Task: estimate the DFT (r2SCAN) result for Zr2MnAl3 intermetallic (R-3m, rhombohedral).
Answer: electrons per atom (filled shells, Zr 4d) 3.1, band centre from the Fermi level (filled shells, Zr 4d) -1.58 eV, electrons per atom (filled shells, Mn 3d) 5.6, band centre from the Fermi level (filled shells, Mn 3d) -2.73 eV, electrons per atom (filled shells, Al 3p) 2.4 and band centre from the Fermi level (filled shells, Al 3p) -3.13 eV

Task: estimate the DFT (r2SCAN) result for Cu2ZnSiTe3S (Cm, monoclinic).
Answer: electron mass (at 8° from a) 0.19 m_e, electron mass (along b) 0.32 m_e and electron mass (at 8° from the normal to the ab plane) 0.35 m_e

Task: estimate the DFT (r2SCAN) result for Ru2InP (Pmmn).
Answer: interband ε2 (0.5 eV) 21, interband ε2 (0.75 eV) 23, interband ε2 (1 eV) 20, interband ε2 (1.25 eV) 17, interband ε2 (1.5 eV) 18 and interband ε2 (2 eV) 12

Q: What does DFT (r2SCAN) give for Sc4AgAu2Zn intermetallic (R-3m, rhombohedral)?
A: The states at the Fermi level per eV per atom of its element (Sc 3d) is 0.82, the states at the Fermi level per eV per atom of its element (Ag 4d) is 0.055, the states at the Fermi level per eV per atom of its element (Au 5d) is 0.095 and the states at the Fermi level per eV per atom of its element (Zn 3d) is 0.012.

Task: estimate the DFT (r2SCAN) result for the lithium protactinium vanadium sulfide Li3PaV2S6 (C2/m, monoclinic).
Answer: largest spin moment within a sphere 2.22 μB

Task: estimate the r2SCAN+rVV10 result for the francium thallium arsenide Fr3TlAs (Cmcm, orthorhombic).
Answer: states at the Fermi level 0.55 per eV per atom

Task: estimate the DFT (r2SCAN) result for TiTaFeRu intermetallic (P4mm, tetragonal).
Answer: mean Bader charge (Ti) 1.35 e, mean Bader charge (Ta) 1.00 e, mean Bader charge (Fe) -0.95 e and mean Bader charge (Ru) -1.40 e

Task: estimate the r2SCAN+rVV10 result for the barium silver indium telluride BaAgInTe3 (P21/m, monoclinic).
Answer: field gradient Vzz (Ag) 1.55 ×10²¹ V/m², field gradient's asymmetry (Ag) 0.39, field gradient Vzz (Ba) 3.38 ×10²¹ V/m², field gradient's asymmetry (Ba) 0.09, quadrupole coupling size (Ba) 19.3 MHz and highest NQR line (Ba) 9.66 MHz

Task: estimate the DFT (r2SCAN) result for Hf2ZrPd3 intermetallic (Cmmm, orthorhombic).
Answer: resistivity times mean free path along worst axis 15.6 ×10⁻¹⁶ Ω m²

Task: estimate the r2SCAN shifted to the HSE06 gap result for Ag2Mn2GeS6 (C2/m, monoclinic).
Answer: refractive index at 589 nm (at 14° from a) 2.44, refractive index at 589 nm (at 26° from c) 3.26 and refractive index at 589 nm (at 16° from b) 3.62

Task: estimate the DFT (r2SCAN) result for LaPt2Ga3 intermetallic (Cmcm, orthorhombic).
Answer: electrons per atom (filled shells, Ga 4s) 1.1, band centre from the Fermi level (filled shells, Ga 4s) -7.41 eV, electrons per atom (filled shells, Ga 4p) 2.2 and band centre from the Fermi level (filled shells, Ga 4p) -3.93 eV

Q: What does DFT (r2SCAN) give for the potassium chromium plutonium sulfide K2Cr2PuS6 (C2/m, monoclinic)?
A: The band centre from the valence band top (filled shells, Pu 5f) is -1.06 eV, the electrons per atom (filled shells, S 3p) is 4.7 and the band centre from the valence band top (filled shells, S 3p) is -2.61 eV.

Q: What does r2SCAN+rVV10 give for C16H10BrF3N2O (P-1)?
A: The volume is 11.0 Å³/atom.

Task: estimate the DFT (r2SCAN) result for TiV2Mo intermetallic (Immm, orthorhombic).
Answer: bulk modulus 164 GPa

Task: estimate the r2SCAN+rVV10 result for Na2PbGeBr6 (R3, rhombohedral).
Answer: nearest neighbours (Ge–Br) 2.78 Å, nearest neighbours (Na–Br) 2.88 Å and nearest neighbours (Pb–Br) 3.01 Å

Q: What does DFT (r2SCAN) give for triclinic bikitaite (Li2Al2Si4O11(OH)2·H2O)?
A: The electrons per atom (filled shells, O 2p) is 5.2 and the band centre from the valence band top (filled shells, O 2p) is -3.21 eV.